When AsFe$_{2}$Mn$_{2}$S (No. 63) is calculated with r²SCAN (remark: the magnetic order is undecided), the largest local moment is 4.32 μ_B, the magnetic polarization J is 0.81 T, the magnitude of the spin polarization at the Fermi level is 62 % and the FM stabilisation energy against the most favourable competing order is -64 meV per magnetic atom.
When Fe$_{4}$Mn$_{3}$Si$_{3}$V$_{2}$ (No. 164) is calculated with r²SCAN (remark: the magnetic order is undecided), the largest local moment is 2.82 μ_B, the magnetic polarization J is 0.27 T, the magnitude of the spin polarization at the Fermi level is 99 % and the FM stabilisation energy against the most favourable competing order is 1 meV per magnetic atom.